Computed values

- NiW3 in Pm-3m, (111) facet, film 6.7 angstroms in thickness: GGA-PBEsol mean distance to the closest neighbouring atom 2.675 angstrom, film thickness (nucleus to nucleus) 4.353 angstrom, min. internuclear distance 2.666 angstrom
- B4 magnesium selenide, (11-20) facet, film 10.6 angstroms in thickness: r²SCAN mean distance to the closest neighbouring atom 2.527 angstrom, film thickness (nucleus to nucleus) 8.697 angstrom, min. internuclear distance 2.485 angstrom
- α-V2O5 in Pmmn, (010) surface, 17.3 Å film: GGA-PBEsol mean distance to the closest neighbouring atom 1.691 angstrom, film thickness (nucleus to nucleus) 15.92 angstrom, min. internuclear distance 1.578 angstrom
- VCrCl6, sheet: GGA-PBEsol mean distance to the closest neighbouring atom 2.331 angstrom, thickness t measured between outermost atomic centres 2.672 angstrom, a 5.983 angstrom, average nearest-neighbor distance around Cr (CN = 6) 2.328 angstrom, average nearest-neighbor distance around V (CN = 6) 2.354 angstrom
- C2GaV in P3m1, (11-20) facet, film 5.1 angstroms in thickness: GGA-PBEsol mean distance to the closest neighbouring atom 1.857 angstrom, film thickness (nucleus to nucleus) 3.943 angstrom, min. internuclear distance 1.528 angstrom
- AsFe2Ni2P in R-3m, (11-20) facet, film 3.7 angstroms in thickness: GGA-PBEsol mean distance to the closest neighbouring atom 2.213 angstrom, film thickness (nucleus to nucleus) 2.187 angstrom, min. internuclear distance 2.169 angstrom
- InGa2SbAs2 in P3m1, (11-20) surface, 4.2 Å film: LDA mean distance to the closest neighbouring atom 2.453 angstrom, film thickness (nucleus to nucleus) 2.826 angstrom, min. internuclear distance 2.377 angstrom
- Al3PSb2 in Cmc21, (110) facet, film 12.5 angstroms in thickness: GGA-PBEsol mean distance to the closest neighbouring atom 2.445 angstrom, film thickness (nucleus to nucleus) 10.96 angstrom, min. internuclear distance 2.308 angstrom
- CrMoN2 in P63/mmc, (10-10) surface, 9.6 Å film: GGA-PBE (remark: doubtful) mean distance to the closest neighbouring atom 2.037 angstrom, film thickness (nucleus to nucleus) 8.624 angstrom, min. internuclear distance 1.950 angstrom
- D019 AlZr3, (0001) facet, film 7.5 angstroms in thickness: r²SCAN mean distance to the closest neighbouring atom 2.993 angstrom, film thickness (nucleus to nucleus) 4.975 angstrom, min. internuclear distance 2.972 angstrom
- Ga2NAs in C2/m, (110) surface, 6.8 Å film: GGA-PBEsol mean distance to the closest neighbouring atom 1.919 angstrom, film thickness (nucleus to nucleus) 6.079 angstrom, min. internuclear distance 1.876 angstrom
- Bi4GeSnTe8 in C2/m, isolated sheet, thickness 1 layer: r2SCAN+rVV10 mean distance to the closest neighbouring atom 3.039 angstrom, thickness t measured between outermost atomic centres 11.14 angstrom, a 4.359 angstrom, lattice parameter b 7.566 angstrom
- NbW2 in I4/mmm, (001) facet, film 4.8 angstroms in thickness: GGA-PBE mean distance to the closest neighbouring atom 2.681 angstrom, film thickness (nucleus to nucleus) 2.841 angstrom, min. internuclear distance 2.681 angstrom
- Hf2Se6Sn, isolated sheet: GGA-PBEsol mean distance to the closest neighbouring atom 2.637 angstrom, thickness t measured between outermost atomic centres 3.370 angstrom, a 3.739 angstrom, lattice parameter b 19.60 angstrom, average nearest-neighbor distance around Hf (CN = 6) 2.663 angstrom
- CdMg2O3 in P-3m1, (10-10) facet, film 5.3 angstroms in thickness: LDA mean distance to the closest neighbouring atom 1.945 angstrom, film thickness (nucleus to nucleus) 3.991 angstrom, min. internuclear distance 1.855 angstrom
- N2NbTi in I41/amd, (001) facet, film 8.6 angstroms in thickness: r²SCAN mean distance to the closest neighbouring atom 2.115 angstrom, film thickness (nucleus to nucleus) 6.810 angstrom, min. internuclear distance 2.029 angstrom
- ordered CoGe0.5Si0.5 in P21, (100) facet, film 8.9 angstroms in thickness: GGA-PBEsol mean distance to the closest neighbouring atom 2.316 angstrom, film thickness (nucleus to nucleus) 7.678 angstrom, min. internuclear distance 2.266 angstrom
- HfSiO4 in I41/amd, (110) surface, 4.7 Å film: GGA-PBE mean distance to the closest neighbouring atom 1.736 angstrom, film thickness (nucleus to nucleus) 4.256 angstrom, min. internuclear distance 1.650 angstrom
- C2SiW in R3m, (11-20) facet, film 7.8 angstroms in thickness: GGA-PBE mean distance to the closest neighbouring atom 1.897 angstrom, film thickness (nucleus to nucleus) 6.529 angstrom, min. internuclear distance 1.807 angstrom
- ordered NiSe0.5Te0.5 in R3m, isolated sheet, thickness of 2 layers: PBE+D3(BJ) mean distance to the closest neighbouring atom 2.369 angstrom, thickness t measured between outermost atomic centres 9.760 angstrom, mean interlayer distance 6.216 angstrom
- MoTi in Cmmm, (010) facet, film 9.3 angstroms in thickness: GGA-PBE mean distance to the closest neighbouring atom 2.678 angstrom, film thickness (nucleus to nucleus) 6.975 angstrom, min. internuclear distance 2.676 angstrom
- C5Ta4W in I4/m, (100) facet, film 10.6 angstroms in thickness: GGA-PBE mean distance to the closest neighbouring atom 2.126 angstrom, film thickness (nucleus to nucleus) 9.999 angstrom, min. internuclear distance 2.030 angstrom
- niobium monoboride, (001) slab, t ≈ 8 Å, outermost Nb atoms replaced with V: GGA-PBE mean distance to the closest neighbouring atom 2.033 angstrom, thickness t measured between outermost atomic centres 6.059 angstrom, first-neighbor distance from a substitutional site to the film's host atoms 2.224 angstrom
- C2SiTa in R3m, (11-20) facet, film 9.6 angstroms in thickness: GGA-PBE mean distance to the closest neighbouring atom 1.916 angstrom, film thickness (nucleus to nucleus) 8.210 angstrom, min. internuclear distance 1.810 angstrom